Pt<sub>3</sub>Ge<sub>2</sub>Si<sub>2</sub> (space group C2/m, #12); DFT-r2SCAN; C<sub>46</sub> -20.5 GPa
BaLaReN<sub>4</sub> (space group P2<sub>1</sub>/m, #11); DFT-r2SCAN; Re 5d electron count per atom (filled states) 4.3; occupied Re 5d band center relative to the valence band maximum -3.82 eV; N 2p electron count per atom (filled states) 4.1; occupied N 2p band center relative to the valence band maximum -1.87 eV
InNpVCl<sub>6</sub> (space group P-31c, #163); r²SCAN+U; V 3d electron count per atom (filled states) 3.6; occupied V 3d band center relative to the valence band maximum -0.81 eV; Cl 3p electron count per atom (filled states) 5.4; occupied Cl 3p band center relative to the valence band maximum -3.46 eV
CsPbIBr<sub>2</sub> (space group P4/mbm, #127); r²SCAN+rVV10; modulus of the bromine nuclear quadrupole coupling e²Qq/h 139 MHz; highest Br NQR frequency 69.6 MHz
ZrCu<sub>2</sub>P<sub>2</sub> (space group Cmcm, #63); DFT-r2SCAN; Zr 4d electron count per atom (filled states) 3.2; mean energy of the filled zirconium 4d states measured from the Fermi level -3.65 eV; Cu 3d electron count per atom (filled states) 9.7; mean energy of the filled copper 3d states measured from the Fermi level -3.39 eV; P 3p electron count per atom (filled states) 3.7; mean energy of the filled phosphorus 3p states measured from the Fermi level -4.60 eV
NaAl<sub>2</sub>WO<sub>6</sub> (space group C2/c, #15); r²SCAN+U shifted to the HSE06 gap; theoretical absorption onset energy minus bandgap 0.13 eV; direct optical absorption onset E<sub>onset</sub> at 10 μm⁻¹ 4.69 eV; α at 589 nm (direct transitions only) 0.00 per μm; ideal solar conversion efficiency of a 0.5 micron thick PV cell without phonon-assisted absorption 5.3 %
Li3Cu2Ge2 (space group R-3m); DFT-r2SCAN; λ at the reflectance dip 510 nm; reflectance at the dip minimum 34 %
CaAuP (space group P6<sub>3</sub>/mmc, #194); DFT-r2SCAN; ε<sub>1</sub> at 633 nm 20; ε<sub>2</sub> at 633 nm 17
Th<sub>7</sub>Os<sub>3</sub> (space group P6<sub>3</sub>mc, #186); DFT-r2SCAN (remark: metallic, and in good metals electrons carry most of the heat); B/G 3.01; longitudinal sound velocity v<sub>L</sub> 2.98 km s⁻¹; transverse sound velocity 1.43 km s⁻¹; mean acoustic wave velocity 1.61 km s⁻¹; characteristic Debye temperature Θ 158 K; lower limit of lattice thermal conductivity 0.36 W/(m·K)
SrPt (space group P63/mmc); DFT-r2SCAN; volume per atom 27.5 Å3/atom
RhTe6Br3 (space group R-3c); r²SCAN+rVV10; avg. Bader charge (Rh) -0.12 e; avg. Bader charge (Te) 0.26 e; avg. Bader charge (Br) -0.49 e
KMnPuCl<sub>6</sub> (space group P-31c, #163); r²SCAN+U; net spin moment 0.00 μB per atom
Tl<sub>2</sub>ZnSnTe<sub>4</sub> (space group I-42m, #121); r²SCAN+rVV10; electron DOS effective mass 0.48 m0; effective density of states in the conduction band at 300 K 8.2e+18 cm^-3; energy offset of the second conduction band from the first 1.39 eV; m<sub>h</sub> 0.44 m0; density-of-states mass m<sub>d</sub>* for holes 0.61 m0; valence band effective density of states N<sub>v</sub> at 300 K 1.2e+19 cm^-3
C<sub>11</sub>H<sub>6</sub>ClMnO<sub>4</sub>S (space group P-1, #2); r²SCAN+rVV10; m<sub>e</sub>* (9° from [100]) 6.0 m0; electron effective mass in a direction tilted 12 degrees from the perpendicular to the ab plane 16 m0
GdTeCl (space group P4/nmm, #129); DFT-HSE06; theoretical energy band gap 1.13 eV
Ce<sub>2</sub>AgBr<sub>8</sub> (space group C2/m, #12); r²SCAN+rVV10; theoretical energy band gap 0.00 eV